{"compound": "atomic Si adsorbed on Al/Cu-terminated θ-CuAl2(101)", "method": "rev-vdW-DF2", "shortest bond from adsorbate Si to surface Cu [Å]": 2.42, "shortest bond from adsorbate Si to surface Al [Å]": 2.55}